[hybrid DFT (HSE06)] hafnium nickel sulfide HfNi4S4 (I-42m): computed VBM–CBM gap = 0.00 eV
[hybrid DFT (HSE06)] Sc2Sb2Se3Te3 (Imm2): computed VBM–CBM gap = 0.00 eV
[HISS] C3H12AlN (R3m): computed VBM–CBM gap = 7.28 eV
[PBE0] C11H6ClO3P (P-1), at a pressure of 1.5 GPa: computed VBM–CBM gap = 3.95 eV
[hybrid DFT (HSE06)] yttrium lutetium nitride YLuN2 (P-3m1), ε_biax = +2.4% in the (0001) plane, all other strains zero: computed VBM–CBM gap = 1.04 eV
[PBEsol+D3(BJ)+SOC] sodium neptunium oxide Na5NpO6 (C2/m), (100) in-plane biaxial strain of +0.75%: computed VBM–CBM gap = 1.07 eV
[TM] palladosilicide (Pd2Si), uniaxial [11-20] strain of -0.75%: computed VBM–CBM gap = 0.00 eV [experimental value: unstrained Pd2Si (P-62m): band gap 0 eV (a metal, no gap)]
[hybrid DFT (HSE06)] Cu2HgSnS2Se2 (Ama2): computed VBM–CBM gap = 0.27 eV
[TASK] In7GaTe3Se5 (P3m1), (0001) in-plane biaxial strain of +3%: computed VBM–CBM gap = 0.45 eV
[HSE06+D3(BJ)] N2S3O2 (C2/c): computed VBM–CBM gap = 2.19 eV
[hybrid DFT (HSE06)] lead mercury sulfide PbHgS2 (P3m1): computed VBM–CBM gap = 1.38 eV
[DFT (r2SCAN)] CdHgSeTe (P3m1): computed VBM–CBM gap = 0.00 eV
[DFT (r2SCAN)] Cd2SnPbP3As (P1) (remark: doubtful: the gap is so narrow that the bands may be crossed or inverted): computed VBM–CBM gap = 0.06 eV
[HSE12s] intermetallic Fe3Ir2PdNi6 (Pmm2), lattice parameters set to Fe3Co2PdNi6 values (remark: doubtful: it relaxed to a cell whose proportions differ from the given one's by over 8%): computed VBM–CBM gap = 0.00 eV
[AM05] intermetallic Mg2Cd3AuCu2 (C222): computed VBM–CBM gap = 0.00 eV
[MS-B86bl] LuNiGa5 (P4/mmm), +3% biaxial strain in the (001) plane: computed VBM–CBM gap = 0.00 eV
[hybrid DFT (HSE06)] Mg5PbSSe5 (R3): computed VBM–CBM gap = 2.29 eV
[DSH] uranium bismuth oxide UBi2O6 (P-3m1), (0001) in-plane biaxial strain of +1.5%: computed VBM–CBM gap = 3.35 eV
[PBEsol+DMFT] Mn2CrSe4 (P-42m): computed VBM–CBM gap = 0.00 eV
[rSCAN] lutetium scandium thallium selenide LuScTl2Se4 (P2/m): computed VBM–CBM gap = 0.97 eV
[DFT (LDA)] palladium vanadium telluride PdV2Te6 (C2/m): computed VBM–CBM gap = 0.00 eV
[HISS+SOC] TaNbW2Co8 (P3m1), -4.5% uniaxial strain along [1-100]: computed VBM–CBM gap = 0.00 eV
[DFT (PBEsol)] Nb11Ta (Cmmm), at 9 GPa: computed VBM–CBM gap = 0.00 eV
[optB88-vdW] intermetallic Ta3Cr2Mo4 (P-3m1), uniaxial [1-100] strain of +1.5%: computed VBM–CBM gap = 0.00 eV
[DFT (PBEsol)] barium strontium zirconium oxide BaSrZr2O6 (R3m), at a pressure of 20 GPa (remark: doubtful: the cell's symmetry or starting geometry may have kept it from a lower structure): computed VBM–CBM gap = 3.43 eV
[DFT (LDA)] C14H4Te12 (P21): computed VBM–CBM gap = 0.62 eV
[HSE06+D3] C18H12N4 (P-1), at 1.5 GPa: computed VBM–CBM gap = 2.16 eV
[HSE06+D3] C8H6Br4 (P-1), at 6 GPa: computed VBM–CBM gap = 3.73 eV
[DFT (PBEsol)] Ga7P2Bi4Sb (R3m): computed VBM–CBM gap = 0.00 eV
[TASK] ordered HfSe1.75Te0.25 (P3m1) (remark: doubtful: the gap is so narrow that the bands may be crossed or inverted): computed VBM–CBM gap = 0.13 eV
[PBEsol0] Be2ZnCd2SSe4 (Cm), Cm-type order, 67% pairs of dissimilar atoms: computed VBM–CBM gap = 3.07 eV
[r²SCAN+D3(BJ)] HfVPt2Se8 (P2/m), spins ferromagnetic: computed VBM–CBM gap = 0.00 eV